Calculated properties

| crystal | symmetry | system | method | remark | result |
|---|---|---|---|---|---|
| Ca7MgF16 | Fm-3m | (3 3 1) face | r²SCAN | - | surface energy σ 0.60 J/m^2 |
| CaPt5As | P4/mmm | - | r²SCAN | - | modulus of rigidity (G) 62 GPa; E-modulus 167 GPa |
| Sc3BO6 | Cmc21 | - | r²SCAN | - | formation enthalpy -3.51 eV per atom |
| delafossite CuAlO2 | R-3m | (01-12) face | r²SCAN | on (01−12), next to Cu and O | DFT-r2SCAN reaction barrier for H2 dissociation from the adsorbed molecular precursor 1.08 eV; r2SCAN activation energy for H2 dissociation from the gas phase 0.993 eV; E_FS(H2 dissociation, adjacent fragments, r²SCAN) 0.59 eV; r2SCAN transition-state energy for H2 dissociation 0.99 eV |